Computed values

Bi2 Hg1 Sr2 (Cmc21, no. 36)
functional: r²SCAN+rVV10
states at Fermi level with spin-orbit coupling: 0.03 per eV per atom

Ag1 Bi1 Ni1 Te3 (Pnma, no. 62)
functional: r²SCAN+rVV10
states at Fermi level with spin-orbit coupling: 0.29 per eV per atom